Y2MgCu2 in Cmmm was studied in r²SCAN, where its zz component of the Y electric-field-gradient tensor in its principal axis system equals -1.52 ×10²¹ V/m², its Y-site field-gradient asymmetry parameter equals 0.63, its zz component of the Mg electric-field-gradient tensor in its principal axis system equals -1.39 ×10²¹ V/m², its Mg-site field-gradient asymmetry parameter equals 0.48, its Mg quadrupolar coupling magnitude equals 6.69 MHz and its highest NQR transition frequency for Mg equals 1.93 MHz.

Tl2AgUSe4 in P2/m was studied in r2SCAN+rVV10, where its zz component of the Ag electric-field-gradient tensor in its principal axis system equals 1.30 ×10²¹ V/m² and its Ag-site field-gradient asymmetry parameter equals 0.68.

Within r2SCAN+rVV10, orthorhombic ordered Cs0.25K0.5Li0.25I in Cmcm is found to have a zz component of the Cs electric-field-gradient tensor in its principal axis system of -0.99 ×10²¹ V/m², a Cs-site field-gradient asymmetry parameter of 0.33, a Cs quadrupolar coupling magnitude of 0.082 MHz, a highest NQR transition frequency for Cs of 0.017 MHz, a zz component of the K electric-field-gradient tensor in its principal axis system of 0.40 ×10²¹ V/m² and a K-site field-gradient asymmetry parameter of 0.24.

monoclinic C9H5FN2O3 in P21/c was studied in r2SCAN+rVV10, where its zz component of the F electric-field-gradient tensor in its principal axis system equals 27.4 ×10²¹ V/m² and its F-site field-gradient asymmetry parameter equals 0.17.